First-principles data

| formula | system | functional | remark | log10 of the rate of crossing the barrier in s⁻¹ (from the gas at 1 Torr, per free site, 100 °C) | log10 of the rate of crossing the barrier in s⁻¹ (from the gas at 1 Torr, per free site, 200 °C) | log10 of the rate of crossing the barrier in s⁻¹ (from the gas at 1 Torr, per free site, 300 °C) | log10 of the rate of crossing the barrier in s⁻¹ (from the gas at 1 Torr, per free site, 400 °C) | log10 of the rate constant of crossing the barrier in s⁻¹ (from the adsorbed state, 100 °C) | log10 of the rate constant of crossing the barrier in s⁻¹ (from the adsorbed state, 200 °C) |
|---|---|---|---|---|---|---|---|---|---|
| SiO₂ (amorphous, OH coverage 4.1 nm⁻²) | reaction (O)2BCl* + H2O → (O)2B(OH)* + HCl (co-reactant's ligand exchange; following O-H* + BCl3 → O-BCl2* + HCl and then O-H* + O-BCl2* → (O)2BCl* + HCl; the grafted B is bonded to two O of the surface), lateral cell size 1.45 nm² | transition-state theory on rev-vdW-DF2//r2SCAN+rVV10 | r2SCAN+rVV10 missed its lab check on barriers; one patch of a glass that a learned potential made | 1.2 | 1.1 | 0.9 | 0.9 | 8.5 | 9.3 |